Calculated properties

| Crystal | Symmetry | Theory | Remark | Calculated bandgap [eV] |
|---|---|---|---|---|
| LaBiO2Te | I4mm | HSE06 | - | 1.39 |
| In2Ge2Ga2Te5Se | Amm2 | HISS | - | 0.00 |
| CsLiSnBr4Cl2 | C2 | HSE03 | - | 3.11 |
| Pt4Si5Ge3 | P-43m | HSE06 | - | 0.00 |
| HfFeIrGa | F-43m | TM | doubtful: the gap is so narrow that the bands may be crossed or inverted | 0.03 |
| Ca2BiBr | R-3m | HISS+SOC | - | 0.70 |
| tantalum monosulfide (TaS) | P6_3/mmc | HSE06 | - | 0.00 |
| LaAuInGe2 | I-4m2 | HSE06 | - | 0.00 |